formula  symmetry  theory  remark  result
ordered Si0.5Sn0.5  P3m1  GFN1-xTB (tight binding)  -  volume 27.3 Å^3/atom
FeAlO3  R32  MACE-MPA-0 (machine-learned potential)  not the ground state  elastic tensor component C44 82.21 GPa